CaCu₄In intermetallic (F4̄3m), +1.5% [001] uniaxial strain, lateral dimensions fixed by GGA-PBEsol (remark: without LO-TO splitting) -> highest phonon wavenumber at q = 0 (without LO–TO splitting) 252 cm⁻¹
chalcopyrite SnZnAs₂ (I4̄2d), -2.4% [001] uniaxial strain, lateral dimensions fixed by GGA-PBEsol (remark: without LO-TO splitting) -> highest phonon wavenumber at q = 0 (without LO–TO splitting) 248 cm⁻¹
AlGa₂NP₂ (Imm2) by GGA-PBEsol (remark: without LO-TO splitting) -> highest phonon wavenumber at q = 0 (without LO–TO splitting) 528 cm⁻¹
ordered NiSn₁.₂₅Ge₀.₇₅ (P4̄3m), +0.8% uniaxial strain parallel to [001] by PET-OMat-S (machine-learned potential) (remark: without LO-TO splitting) -> highest phonon wavenumber at q = 0 (without LO–TO splitting) 202 cm⁻¹
Sc3InAl2N6 (P3m1) by GGA-PBEsol (remark: without LO-TO splitting) -> highest phonon wavenumber at q = 0 (without LO–TO splitting) 700 cm⁻¹
AlGaS₂Se (Cm) by GGA-PBEsol (remark: without LO-TO splitting) -> highest phonon wavenumber at q = 0 (without LO–TO splitting) 487 cm⁻¹
cesium chloride CsCl₃ (R3̄m) by MACE-MPA-0 (machine-learned potential) (remark: without LO-TO splitting) -> highest phonon wavenumber at q = 0 (without LO–TO splitting) 300 cm⁻¹
MgZnGa intermetallic (F4̄3m) by AM05 (remark: without LO-TO splitting) -> highest phonon wavenumber at q = 0 (without LO–TO splitting) 239 cm⁻¹
cesium aluminum sulfide CsAlS₂ (C2/c), +2.4% uniaxial strain parallel to [010] by r²SCAN (remark: without LO-TO splitting) -> highest phonon wavenumber at q = 0 (without LO–TO splitting) 525 cm⁻¹
AlLi₂BS₄ (I4̄) by MACE-MPA-0+D3(BJ) (machine-learned potential) (remark: without LO-TO splitting) -> highest phonon wavenumber at q = 0 (without LO–TO splitting) 615 cm⁻¹
Al₂In₃N₂P₃ (R3m), +2.4% [11̄00] uniaxial strain, lateral dimensions fixed by GGA-PBEsol (remark: without LO-TO splitting) -> highest phonon wavenumber at q = 0 (without LO–TO splitting) 673 cm⁻¹
PdCo₈ intermetallic (I4/mmm) by SevenNet-0 (machine-learned potential) (remark: without LO-TO splitting) -> highest phonon wavenumber at q = 0 (without LO–TO splitting) 264 cm⁻¹
NbTi₅C₃N₃ (P3m1) by GGA-PBEsol (remark: without LO-TO splitting) -> highest phonon wavenumber at q = 0 (without LO–TO splitting) 695 cm⁻¹
ScInSb2Te6 (Imm2) by GGA-PBEsol (remark: without LO-TO splitting) -> highest phonon wavenumber at q = 0 (without LO–TO splitting) 212 cm⁻¹
hafnium niobium fluoride HfNbF₆ (Fm3̄m) by SevenNet-l3i5 (machine-learned potential) (remark: without LO-TO splitting) -> highest phonon wavenumber at q = 0 (without LO–TO splitting) 561 cm⁻¹
potassium indium bismuth chloride K₂InBiCl₆ (R3) by r²SCAN (remark: without LO-TO splitting) -> highest phonon wavenumber at q = 0 (without LO–TO splitting) 242 cm⁻¹
Zn₅Cu₄ intermetallic (I4/mmm), at p = 12 GPa by SevenNet-l3i5 (machine-learned potential) (remark: doubtful: it relaxed to a cell whose proportions differ from the given one's by over 8%; without LO-TO splitting) -> highest phonon wavenumber at q = 0 (without LO–TO splitting) 231 cm⁻¹
L12 TiIr3 (Pm-3m) by CHGNet 0.3.0 (machine-learned potential) (remark: without LO-TO splitting) -> highest phonon wavenumber at q = 0 (without LO–TO splitting) 131 cm⁻¹
BiTeF (P6₃mc) by r²SCAN (remark: without LO-TO splitting) -> highest phonon wavenumber at q = 0 (without LO–TO splitting) 213 cm⁻¹
cesium iron fluoride CsFeF₆ (R3̄m), with the lattice vectors of CsOsF₆ by MACE-MPA-0 (machine-learned potential) (remark: without LO-TO splitting) -> highest phonon wavenumber at q = 0 (without LO–TO splitting) 515 cm⁻¹
Zn₂Cd₃S₄Se (R3m) by GGA-PBEsol (remark: without LO-TO splitting) -> highest phonon wavenumber at q = 0 (without LO–TO splitting) 330 cm⁻¹
ScAuAg (I4mm) by HSE12s (remark: without LO-TO splitting) -> highest phonon wavenumber at q = 0 (without LO–TO splitting) 218 cm⁻¹
Mg₃Cu₂In intermetallic (P4/mmm), +1.5% (001) biaxial strain by PET-MAD-S 1.6 (machine-learned potential) (remark: without LO-TO splitting) -> highest phonon wavenumber at q = 0 (without LO–TO splitting) 288 cm⁻¹
ordered In₀.₅Ga₀.₅Se (C2/c) by GGA-PBEsol (remark: without LO-TO splitting) -> highest phonon wavenumber at q = 0 (without LO–TO splitting) 270 cm⁻¹
magnesium cadmium sulfide MgCd₂S₃ (P3m1), -3% (0001) biaxial strain by r²SCAN (remark: without LO-TO splitting) -> highest phonon wavenumber at q = 0 (without LO–TO splitting) 393 cm⁻¹
AlB₂N₃ (Cm), -3% uniaxial strain parallel to [100] by r2SCAN+rVV10 (remark: without LO-TO splitting) -> highest phonon wavenumber at q = 0 (without LO–TO splitting) 1323 cm⁻¹
InGaAsP (P-4m2) by PET-OMat-S (machine-learned potential) (remark: without LO-TO splitting) -> highest phonon wavenumber at q = 0 (without LO–TO splitting) 326 cm⁻¹
Ni₂BaSi₂O₇ (I4/mmm) by SevenNet-0 (machine-learned potential) (remark: not the ground state; without LO-TO splitting) -> highest phonon wavenumber at q = 0 (without LO–TO splitting) 762 cm⁻¹
ScAg5Si (P4/mmm) by PET-MAD-S 1.6 (machine-learned potential) (remark: doubtful: it relaxed to a cell whose proportions differ from the given one's by over 8%; without LO-TO splitting) -> highest phonon wavenumber at q = 0 (without LO–TO splitting) 254 cm⁻¹
CdCs₂Cl₂Br₂ (I4/mmm) by GGA-PBEsol (remark: without LO-TO splitting) -> highest phonon wavenumber at q = 0 (without LO–TO splitting) 212 cm⁻¹
Al₃BN₂P₂ (P4̄m2) by DFT-LDA (remark: without LO-TO splitting) -> highest phonon wavenumber at q = 0 (without LO–TO splitting) 724 cm⁻¹
NbPd₄ intermetallic (I4/m) by PET-OMat-S (machine-learned potential) (remark: without LO-TO splitting) -> highest phonon wavenumber at q = 0 (without LO–TO splitting) 191 cm⁻¹